Computed values

Task: estimate the r2SCAN on HSE06 geometries result for an Y substitutional on Zr paired with a missing O atom in monoclinic ZrO₂ (P2₁/c) (charge 0, spin 1/2, on the O site with 3 Zr at a mean 2.09 Å, about C1 symmetry, nucleus: Zr with 7 O at 2.06 to 2.27 Å, 3.4 Å from the atom with the most spin) (remark: hardly checked against measurements for such a metal; much of the isotropic part may be the PAW potential's error; the isotropic part is numerically unsure by about 3 MHz; the orbital term is left out, and may be large; the isotropic part lacks core polarization; in a test radical the isotropic part was over 25% off the all-electron value).
Answer: ⁹¹Zr isotropic hyperfine coupling constant -7.65 MHz

Q: What does PBEsol on HSE06 geometries give for a W substitutional on Hf in ordered Hf₀.₅Zr₀.₅O₂ (Pc) (polar orthorhombic phase, Hf and Zr in alternate (001) planes, charge -2, spin 1, about C1 symmetry, nucleus: Zr with 7 O at 2.06 to 2.33 Å and 1 W at 2.87 Å, 2.87 Å from the atom with the most spin) (remark: hardly checked against measurements for such a metal; this charge is never the stable one; the isotropic part is numerically unsure by about 3 MHz; the isotropic part lacks core polarization)?
A: The ⁹¹Zr isotropic hyperfine coupling constant is 1.89 MHz.